{"compound": "ordered Ge₀.₅Si₀.₅O₂", "space_group": "Cmmm, #65", "method": "CHGNet 0.3.0+D3(BJ) (machine-learned potential)", "volume [Å³ per atom]": 9}
{"compound": "PbGeO₃", "space_group": "C2/m, #12", "system": "Va_O× defect (next to 2 Ge), pure-element reservoirs, 30-atom supercell", "method": "r2SCAN", "remark": "doubtful: it includes the strain energy of another functional's geometry", "formation energy [eV]": 4.2}
{"compound": "ordered In₀.₅Al₀.₅Sb", "space_group": "Pmm2, #25", "system": "Zn_In defect, 1 out of 8", "method": "PBE", "density of states within about 0.4 eV of the Fermi level [states/eV per atom]": 0.384}
{"compound": "Si₄GeC₃", "space_group": "P4̄3m, #215", "system": "Al_Si defect, 6.25% Al substitution", "method": "PBE", "density of states within about 0.4 eV of the Fermi level [states/eV per atom]": 0.187}
{"compound": "TiMoAlC", "space_group": "P3̄m1, #164", "system": "(112̄0) slab, 4.5 Å slab", "method": "r2SCAN", "remark": "doubtful: it includes the strain energy of another functional's geometry", "surface energy [J/m²]": 2.7}
{"compound": "CoAgSn₂", "space_group": "Pmn2₁, #31", "method": "PET-OMat-S (machine-learned potential)", "volume [Å³ per atom]": 19}
{"compound": "LiSi₂N₃", "system": "(110)-oriented film, thickness ≈ 9 Å, indices referred to the ordered cell, Ag substituted for the outermost Li", "method": "PBE", "electron affinity [eV]": 2.8}
{"compound": "Ag₃ClBr₂", "space_group": "P3̄m1, #164", "system": "Zn_Ag defect (next to 3 Br and 3 Cl), 1 out of 12", "method": "PBE", "substitution energy [eV]": 0.3}
{"compound": "Rh3Al", "space_group": "P63/mmc", "system": "neutral Rh vacancy, 24-atom cell", "method": "PBEsol", "density of states within about 0.4 eV of the Fermi level [states/eV per atom]": 1.048}
{"compound": "CoAg", "space_group": "P4/nmm, #129", "system": "(110) slab, 7.7 Å slab", "method": "PBE", "density of states within about 0.2 eV of the Fermi level [states/eV per atom]": 0.610, "spin polarisation near the Fermi level [%]": -52.71, "largest spin moment on one atom [μB]": 1.802}
{"compound": "ZrScN₂", "space_group": "P4/mmm, #123", "method": "PBE", "density of states within about 0.4 eV of the Fermi level [states/eV per atom]": 0.223, "energy of mixing from ScN and ZrN in the Fm-3m structure [meV/atom]": -46.43}
{"compound": "1T-HfS₂", "system": "Cl_S defect, 1 out of 18", "method": "PBE+D3(BJ)", "calculated widest gap near the Fermi level [eV]": 0.979, "calculated gap between filled and empty levels [eV]": 0.000, "experiment": "undoped HfS2 (P-3m1): band gap 1.9 eV"}
{"compound": "cubic TiH₂", "system": "(111) slab, 7.7 Å slab", "method": "PW91", "work function [eV]": 4.2}
{"compound": "trigonal Se", "space_group": "P3₂21, #154", "system": "P_Se defect, 3.7% P substitution", "method": "PBE+D3(BJ)", "calculated gap between filled and empty levels [eV]": 0.000}
{"compound": "LaPt₅", "space_group": "P6/mmm, #191", "method": "PBEsol", "formation energy [eV per atom]": -0.7}
{"compound": "ordered Si₀.₅Ge₀.₅", "space_group": "Cm, #8", "system": "Va_Ge× defect (next to 1 Ge and 3 Si), 36-site supercell, μ_Si at the Si-rich limit", "method": "PBE", "remark": "doubtful", "formation energy [eV]": 3.1}
{"compound": "WSe2", "system": "neutral W-on-Se antisite in a sheet, 36-atom cell", "method": "HSE06", "calculated gap between filled and empty levels [eV]": 0.692, "largest spin moment on one atom [μB]": 1.546}
{"compound": "NaLi₃PbO₄", "space_group": "P1̄, #2", "method": "PBEsol", "formation energy [eV per atom]": -1.6}
{"compound": "Ga3AlP4", "space_group": "P-4m2", "system": "Si substituting for P (next to 4 Ga), 1 in 16", "method": "PBE", "substitution energy [eV]": 1.8}
{"compound": "Y₂ScSb₃", "space_group": "Immm, #71", "method": "MACE-MPA-0 (machine-learned potential)", "transverse speed of sound in a polycrystal [km/s]": 2.526, "elastic Debye temperature [K]": 273.1}
{"compound": "Bi₆Te₅Se", "space_group": "P3m1, #156", "method": "PBE+D3(BJ)", "formation energy [eV per atom]": -0.2}
{"compound": "Ga2Al2Se5S", "space_group": "Cm", "method": "PET-OMAD-S (machine-learned potential)", "volume [Å³ per atom]": 22}
{"compound": "ordered AlP₀.₂₅Sb₀.₅As₀.₂₅", "space_group": "Pmm2, #25", "method": "PBEsol", "calculated band gap [eV]": 0.6}
{"compound": "ordered GaSe₀.₅S₀.₅", "space_group": "C2/m, #12", "system": "ultrathin sheet, 1 layer thick", "method": "HSE06@PBE", "calculated smallest direct gap [eV]": 3.175}
{"compound": "Ba₃Sr₂CdO₆", "space_group": "Pmmm, #47", "method": "PBEsol", "mean distance from Ba to its 6 nearest neighbours [Å]": 2.634}
{"compound": "Sr₂TiFeO₆", "space_group": "P4/mmm, #123", "system": "Pt_Ti defect, 1 out of 4", "method": "LDA", "remark": "doubtful: it includes the strain energy of another functional's geometry", "substitution energy [eV]": 8.7}
{"compound": "BiSbS₃", "system": "ultrathin sheet", "method": "HSE06@PBE", "ionization potential [eV]": 6.3}
{"compound": "ordered In₀.₅Al₀.₅P₀.₅Sb₀.₅", "space_group": "Pm, #6", "method": "PET-MAD-S 1.6 (machine-learned potential)", "volume [Å³ per atom]": 27}
{"compound": "lautite (CuAsS)", "space_group": "Pnma", "system": "(100) surface, 5.6 Å film", "method": "BLYP", "remark": "doubtful: it includes the strain energy of another functional's geometry", "surface energy [J/m²]": 0.2}
{"compound": "nitratine (NaNO₃)", "space_group": "R3̄c, #167", "system": "Nᵢ× defect, 30-atom simulation cell", "method": "PBE0@PBE", "remark": "doubtful", "calculated widest gap near the Fermi level [eV]": 3.223}
{"compound": "altaite (PbTe)", "system": "(001) slab, 16.4 Å slab", "method": "PBE", "surface energy [J/m²]": 0.2}
{"compound": "InI", "space_group": "Cmcm, #63", "system": "ultrathin sheet, 3L", "method": "r2SCAN", "calculated band gap [eV]": 1.8}